Calculated properties

crystal & space group & case & functional & remark & result \\
\hline
pristine (110) surface of rutile GeO$_2$ & - & ordered monolayer of the amine C8H19N (R-NH2 → RNH2*, R = octyl) & BEEF-vdW on rev-vdW-DF2 geometries & not checked against measurements; sensitive to the slab's thickness; a small difference, which magnifies errors & differential reaction energy per molecule from 2.80 to 3.74 molecules/nm² (negative = favorable) -0.7 eV \\
an O vacancy in amorphous Ga-Zn oxide (Ga:Zn = 1:5) & - & - & HISS & a learned potential made the glass; not checked against measurements & standard deviation among samples of the (+2/0) adiabatic transition level, each charge's most stable site 0.24 eV \\
V_In near the interface of Al$_2$O$_3$ with cation-terminated In$_{0.5}$Ga$_{0.5}$As(001) & - & 9.3 Å into the In0.5Ga0.5As from interface 2, the lower cation-terminated (001) face of In0.5Ga0.5As against Al2O3, at a site bonded to 4 As & TASK & one site in one model; the defect moves or rebonds away from this site; the same calculation in HSE06 missed its lab check & +1/-2 CTL relative to the In$_{0.5}$Ga$_{0.5}$As VBM 0.22 eV \\
rutile TiO$_2$ & P4$_2$/mnm & (Al$_\text{Ti}$ + Ga$_\text{Ti}$) complex, charge -1, spin 1/2, about C1 symmetry, nucleus: Ga with 6 O at 1.94 to 2.06 Å, part of the defect, 2.06 Å from the atom with the most spin & HSE06 & this charge is never the stable one; the isotropic part lacks core polarization & smallest-magnitude principal value of the ⁶⁹Ga hyperfine tensor -50.3 MHz; ⁶⁹Ga A-tensor eigenvalue of intermediate magnitude -50.7 MHz; principal value of A(⁶⁹Ga) with the greatest magnitude -53.0 MHz \\
cubic Sc$_2$O$_3$ & - & interstitial S diffusion, path: the lowest for long-range travel, charge +2 & HSE06 & a rival form or path lies close; not checked against measurements & minimum eigenvalue of ΔP$_{ij}$ = P$_{ij}$(saddle) − ⟨P$_{ij}$(ground state)⟩, averaged over orientations, P being the elastic dipole tensor (positive for expansion) -10.4 eV; middle eigenvalue of ΔP = P$_{saddle}$ − ⟨P$_{ground}$ state⟩, with ⟨ ⟩ the average over orientations (positive for lattice expansion) -7.0 eV; highest principal value of the activation elastic dipole tensor (saddle point minus orientation-averaged ground state, positive for expansion) 12.8 eV \\
[Co(C$_2$H$_4$NO$_2$)(OH)(H$_2$O)$_3$]+ in aqueous media & - & octahedral, singlet, ligand bound by 1 amine N and 1 carboxyl O; ligand, in any protonation state: glycinate & B3LYP-D4/C-PCM with no outer waters & - & bond distance d(O–H) for the H with the most positive atomic charge 0.973 Å; zero-point energy (ZPE) 429.1 kJ mol⁻¹; CN of Co 6 \\
diamond-cubic Ge & Fd-3m & (S$_\text{Ge}$ + V$_\text{Ge}$) complex, net spin moment: 0 μB for charge 0, 1 μB for charge -1 & HISS + one-dimensional multiphonon theory with HSE06 coupling & the spin is unsure; from an extrapolated curve; other routes probably dominate; such values missed their lab check badly, and real capture can be far faster & electron capture cross section by direct multiphonon emission at 300 K for the defect in charge state 0 1.1e-22 cm² \\
hydroxylated α-cristobalite SiO$_2$(101) surface with a single-silanol density of 4.9 OH/nm² & - & etch step (*NH)2(*O)SiF + HF(g) + NH3(g) → (*NH)(*O)SiF2···*NH2 + NH3(g) (HF adding across the Si-N back bond, with NH3 as the proton's relay; NH in place of two of the site's O neighbours), 1.63 nm² supercell & HSE06-D3(BJ)//r²SCAN+rVV10 & not checked against measurements; a proton is already shared or passed in the adsorbed state & co-adsorption energy of both molecules before reaction (negative if bound) -1.42 eV \\
aqueous-phase rupture of the Ge–Si linkage in GeH(SiH$_3$)$_2$-SiH$_3$, a cluster mimicking SiGe, by HF$_2$⁻ in the presence of NH$_4$⁺ & - & direct mechanism with no adduct intermediate, 3 additional explicit waters, preformed etchant complex at 1 mol/L & PBE0-D3(BJ)/SMD//B3LYP-D4 & this method missed its lab check; the change with temperature is unreliable; ωB97M-V's barriers for Ge and SiGe are far above those from measured etch rates & decadic logarithm of the Eyring–Polanyi rate per bond in s⁻¹ at 80 °C with the pre-formed etchant complex at 1 mol dm⁻³ -15.1 \\
SiO$_2$ film on the Si(111) substrate in model 2 & - & Si dangling bond (backed by three Si, a centre of the Pb family) (charge +1; 2.0 Å into the Si from the interface; nearest its centre are Si at 0.0 Å, Si at 2.3 Å and Si at 2.3 Å) in a stack & PBEsol on HSE06 geometries & atoms' shifts narrowly missed their lab check; one small model of the interface & Si 2p ΔBE due to the defect (initial state, single atom, r = 0.0 Å from the defect centre) 1.34 eV; average initial-state Si 2p BE shift due to the defect for 3 atoms 2.3 Å from its center 0.56 eV; average initial-state Si 2p BE shift due to the defect for 2 atoms 3.4 Å from its center 0.45 eV; Si 2p ΔBE due to the defect (initial state, single atom, r = 3.6 Å from the defect centre) 0.44 eV; Si 2p ΔBE due to the defect (initial state, single atom, r = 3.7 Å from the defect centre) 0.35 eV; Si 2p ΔBE due to the defect (initial state, single atom, r = 3.8 Å from the defect centre) 0.37 eV \\
tetragonal ordered Ga$_{0.5}$Al$_{0.5}$Sb & P-4m2 & Br$_\text{Sb}$ defect, atomically ordered alloy & r²SCAN+rVV10 with HSE06 band edges & spin-orbit coupling matters here, and is left out; a charge may not be stable & trap level E$_t$ − E$_v$ (+/2+) 0.78 eV; trap depth E$_c$ − E$_t$ (+/2+) 0.31 eV; trap level E$_t$ − E$_v$ (0/+) 0.84 eV; trap depth E$_c$ − E$_t$ (0/+) 0.25 eV \\
La_Si defect near the interface between amorphous La$_2$O$_3$ and the amorphous SiO$_2$ beneath it & - & layer: amorphous SiO$_2$, distance from interface 1: 3.0 Å, bonded atoms: 4 O & HISS & one site in one model; shallow levels aren't counted; includes a wider rearrangement of the stack & thermodynamically stable charge state for all Fermi levels in the gap of amorphous La$_2$O$_3$ -1 e \\